formula  space group  case  theory  remark  residual (zero-temperature) resistivity [μΩ cm]  specific residual resistivity of the defects ρ0/c [μΩ cm per % of sites]
W  Im-3m  randomly placed As atoms on W sites, 3.0 per 100 lattice sites, atoms at rest, averaged over directions  PBEsol + Kubo-Greenwood  spin-orbit coupling, which is left out, would probably raise it  30.6  10
TiSi2  Fddd  randomly placed Ta atoms on Ti sites, 6.2 per 100 lattice sites, or 19% of the Ti sites, atoms at rest, averaged over directions  LDA + Kubo-Greenwood on PBEsol geometries  the extrapolation to zero broadening is over 20% unsure; may be somewhat high, as the method gives the perfect crystal a resistivity too  7.7  1.2